Calculated properties

Li4Cl3Br (Pm-3m), Hg substituting for Li (next to 6 Cl), 1 in 16 / HSE06 / calculated largest Eg near the Fermi energy: 3.004 eV / calculated E_gap (HOMO-LUMO): 1.029 eV / net μ_spin per cell: 1 μB / max. atomic spin moment ms: 0.458 μB
orthorhombic barium metasilicate / r2SCAN / calculated largest Eg near the Fermi energy: 5.359 eV / calculated E_gap (HOMO-LUMO): 5.359 eV